First-principles data

ferroelectric LiNbO3 [R3c], started as Cc; GGA-PBE (remark: doubtful: it includes the strain energy of another functional's geometry); enthalpy of formation: -2.55 eV/atom; vs experiment: formation enthalpy -1338 kJ/mol
Sn2SiGeO8 [Immm, No. 71], (001)-plane biaxial strain: +1%; GGA-PBE; lowest optical-branch frequency at the BZ center (negative for an imaginary mode): 103.2 cm^-1
Pb6W2O10Br3Cl [Amm2, No. 38], +2% [001] uniaxial strain, lateral dimensions fixed; GGA-PBE (remark: doubtful); conduction-band effective mass: 1.63 m_e
InAl2Sb3 [I-4m2, No. 119], in the GaAl2Sb3 lattice; GGA-PBEsol; lowest optical-branch frequency at the BZ center (negative for an imaginary mode): 38.33 cm^-1
Sr3Ru2O5Br2 [I4/mmm, No. 139], (001)-plane biaxial strain: -3%; GGA-PBEsol; ε⊥ (normal to the (001) plane): 7.263 %
NbVSe4 [P-6m2], on the lattice of NbVS4; LDA; D(E) averaged from about 0.2 eV below to about 0.2 eV above EF: 0.901 states/eV per atom; electron spin polarization in an energy window around EF: -8.78 %; maximum spin magnetic moment on a single atom: 0.312 μB
LiMn2InTe4 [I-42m, No. 121]; MACE-MPA-0 (machine-learned potential); lowest optical-branch frequency at the BZ center (negative for an imaginary mode): 46.54 cm^-1
zinc-blende magnesium selenide; r²SCAN; calculated band gap: 3.34 eV; vs experiment: band gap 4.0 eV (zincblende)
Ga6P2AsSb3 [Pm, No. 6], (001)-plane biaxial strain: -2.4%; PET-MAD-S 1.6 (machine-learned potential); strain energy Es: 12.39 meV atom⁻¹; ⟨σ∥⟩ (tension positive): -3.466 GPa
tetradymite-type Sb2SeTe2 [R-3m, No. 166]; PBE+D4; lowest optical-branch frequency at the BZ center (negative for an imaginary mode): 51.40 cm^-1
Hf3Ti2N5 [R-3m, No. 166], -1% strain applied along the [0001] axis; rev-vdW-DF2; D(E) averaged from about 0.2 eV below to about 0.2 eV above EF: 0.350 states/eV per atom
GeSb2Te4 (GST124) [R-3m, No. 166], -2.25% strain applied along the [1-100] axis; LDA; D(E) averaged from about 0.2 eV below to about 0.2 eV above EF: 0.344 states/eV per atom; strain energy Es: 2.099 meV atom⁻¹; σ_uniaxial (tensile > 0): -0.985 GPa
CuInF4 [C2/m, No. 12], (001) biaxial strain, ε∥ = -2.4%, ε⊥ = 0; GGA-PBEsol; lowest optical-branch frequency at the BZ center (negative for an imaginary mode): -40.14 cm^-1
Mg2DyCr3S8 [R-3m]; GGA-PBE; lattice constant a: 7.349 Å; c-axis lattice parameter: 18.23 Å
wurtzite gallium(III) nitride, +1.2% strain applied along the [1-100] axis; GW (G0W0 from PBEsol); calculated band gap: 3.00 eV; vs experiment: unstrained GaN (P63mc): band gap 3.39 eV (300 K)
Sb2STe2, 2D slab, -0.75% equibiaxial in-plane strain; HSE06 (remark: doubtful); valence band maximum below the vacuum level: 4.94 eV
CdHgZn2S4 [P3m1, No. 156], (10-10)-plane biaxial strain: +2%; AM05; calculated band gap: 0.62 eV
NiAl2In [P2/m, No. 10], (001)-plane biaxial strain: -1.2%; GGA-PBE (remark: doubtful); D(E) averaged from about 0.2 eV below to about 0.2 eV above EF: 0.289 states/eV per atom; strain energy Es: 1.647 meV atom⁻¹
Ti2V2Si3Ge [Pm], +1% uniaxial strain along [010]; r²SCAN; D(E) averaged from about 0.2 eV below to about 0.2 eV above EF: 0.638 states/eV per atom; strain energy Es: 0.869 meV atom⁻¹; σ_uniaxial (tensile > 0): 1.925 GPa
HfZrSe4, 2D slab, uniaxially strained in-plane by +2.4%, normal to a shortest lattice vector; GGA-PBEsol; valence band maximum below the vacuum level: 5.51 eV
CsNaI2 [P-3m1, No. 164]; GGA-PBEsol; atomic volume: 44.0 Å^3/atom
C15 ScAl2 [Fd-3m]; vdW-DF-cx; atomic volume: 18.0 Å^3/atom
WSSe [R3m, No. 160]; PBE+D3(BJ); reciprocal of the direction-averaged inverse hole effective mass: 0.704 m_e
RbN3 (rubidium azide) [P4/mmm, No. 123]; GGA-PBEsol; atomic volume: 19.2 Å^3/atom
InGa2As2Sb [P3m1, No. 156], (0001)-plane biaxial strain: +4.5%; GGA-PBE; calculated band gap: 0.00 eV
Hf3ZrS8 [C2/m, No. 12]; PBE+D3(BJ); lattice constant a: 23.81 Å; cell parameter along the b axis: 3.611 Å; c-axis lattice parameter: 6.245 Å; mass per unit volume: 5.661 g cm⁻³; average nearest-neighbor distance: 2.537 Å; cell angle beta (conventional cell): 105.2 deg
Ge4SSe3 [P4/mmm, No. 123]; PET-OMAD-S (machine-learned potential); atomic volume: 20.9 Å^3/atom
ScAsSe2Te [R3m], on the lattice of ScSbSe2Te; GW (G0W0 from PBE) (remark: doubtful: the step to a band edge, which was taken from another method's bands, may not hold here); calculated min. direct gap: 0.522 eV
Ge3S5Se, 2D slab; GGA-PBE; average nearest-neighbor distance: 2.439 Å; thickness between the outermost atoms: 2.966 Å; lattice constant a: 3.480 Å; cell parameter along the b axis: 18.03 Å; ⟨d⟩ from the Ge site to its 6 NNs: 2.456 Å
MgSc2C2 [P-6m2, No. 187], (0001)-plane biaxial strain: +1%; LDA; strain energy Es: 2.395 meV atom⁻¹; ⟨σ∥⟩ (tension positive): 2.527 GPa
Ru5Rh3 [Im-3m, No. 229], in the Ru5Ni3 lattice; GGA-PBEsol; average nearest-neighbor distance: 2.530 Å; ⟨d⟩ from the Rh site to its 8 NNs: 2.530 Å
Cd2SeTe [P3m1, No. 156], under an applied pressure of 8 GPa; LDA (remark: without LO-TO splitting); top zone-centre optical mode: 224 cm^-1